Simulation summary

## trirutile Ta2VO6, Mg substituting for Ta, 1 in 8
r²SCAN results
remark: not the ground state
net spin magnetisation per cell: 9 μ_B
maximum site-projected spin moment: 1.924 μ_B

## Fe2C (diiron carbide) (#57), (010)-oriented surface, 9.7 Å film
r²SCAN results
avg. NN distance r_NN: 1.918 angstrom
vertical distance between the film's topmost and bottommost nuclei: 9.195 angstrom
closest atom–atom distance: 1.821 angstrom

## TiAuZn2(110) slab (#225), 4.4 Å film
r²SCAN results
avg. NN distance r_NN: 2.681 angstrom
vertical distance between the film's topmost and bottommost nuclei: 3.063 angstrom
closest atom–atom distance: 2.670 angstrom

## Hf3FeRh2 (#123), Ni substituting for Rh, 1 in 8
PET-OMat-S (machine-learned potential) results
energy of substitution: 0.99 eV

## NbW7 (P4/mmm), Mo substituting for W (site 4 of 4), 1 in 28
GGA-PBEsol results
energy of substitution: -0.03 eV

## CsAuSe3 (#15)
HISS results
calculated E_g: 2.53 eV

## CuFeCoSnGe (#51)
PET-OMat-S (machine-learned potential) results
formation energy per atom: -0.04 eV/atom

## C54 TiSi2 (Fddd), Cd substituting for Ti, 1 in 12
r²SCAN results
density of states within about 0.4 eV of the Fermi energy: 0.344 states/eV per atom